First-principles data

Compound  Case  Method  Remark  Reaction energy (from the free gas and the empty glass, negative if favourable) [eV]
non-crystalline Ta3N5  reaction Ta-N + H2S → Ta-SH + H-N of one molecule with one Ta-N bond, one bond chosen for a low-lying TS, d(Ta–N) = 2.06 Å, ∠Ta–N–Ta = 100° and 144° from this bond, 6 N on the attacked Ta, 3 Ta on the leaving N  r²SCAN on r²SCAN+rVV10 geometries  the same calculation in r2SCAN+rVV10 missed its lab check on reaction energies; a learned potential made the glass; other bonds change too; the search is unsure in glasses with a metal; the molecule falls apart with no barrier; includes a lasting rearrangement of the glass; the search may have missed a lower form  1.05